RhYH6 (space group R-3m) by PET-OMAD-S (machine-learned potential) => elastic modulus C44 44.43 GPa, Poisson's ratio (Voigt–Reuss–Hill average) 0.202, aggregate compressional wave velocity VP 5.849 km s⁻¹, vt (polycrystal) 3.576 km s⁻¹, Debye temperature derived from elastic moduli 590.8 K
In2PSb (space group P3m1) by DFT (PBEsol) => elastic modulus C44 19.50 GPa, Poisson's ratio (Voigt–Reuss–Hill average) 0.306, empirical-model Hv 3.468 GPa, aggregate compressional wave velocity VP 3.926 km s⁻¹, vt (polycrystal) 2.076 km s⁻¹, Debye temperature derived from elastic moduli 222.9 K
PdYP (space group F-43m) by DFT (PBEsol) => elastic modulus C44 40.07 GPa, Poisson's ratio (Voigt–Reuss–Hill average) 0.358, aggregate compressional wave velocity VP 5.032 km s⁻¹, vt (polycrystal) 2.365 km s⁻¹, Debye temperature derived from elastic moduli 293.8 K
Ta4Rh4Ga2BiSb (space group I-4) by PET-MAD-S 1.6 (machine-learned potential) => elastic modulus C44 81.07 GPa, Poisson's ratio (Voigt–Reuss–Hill average) 0.314, aggregate compressional wave velocity VP 4.809 km s⁻¹, vt (polycrystal) 2.506 km s⁻¹, Debye temperature derived from elastic moduli 314.3 K